First-principles data

Q: What does r2SCAN on HSE06 geometries give for the $\mathrm{Ge_{Al}}$-$\mathrm{F_{O}}$ associate in α-Al$_{2}$O$_{3}$ [R$\bar{3}$c] (charge -1, spin 1/2, about C1 symmetry, nucleus: Al with 6 O at 1.87 to 2.03 Å, 3.03 Å from the atom with the most spin) (remark: this charge is never the stable one; the isotropic part lacks core polarization)?
A: The isotropic ²⁷Al HFCC is 19.8 MHz and the ²⁷Al anisotropic hyperfine constant b (A∥ = a + 2b) is 3.56 MHz.

Q: What does DFT-HSE06 give for the $\mathrm{V_{Al}}$-$\mathrm{Hf_{Al}}$ associate in AlN (charge +1, spin 3/2, about Cs symmetry, nucleus: Al with 4 N at 1.87 to 1.88 Å, 1.87 Å from the atom with the most spin, mean of 2 alike) (remark: the ground state is unsure; the isotropic part lacks core polarization)?
A: The isotropic ²⁷Al HFCC is -9.55 MHz and the ²⁷Al anisotropic hyperfine constant b (A∥ = a + 2b) is 0.39 MHz.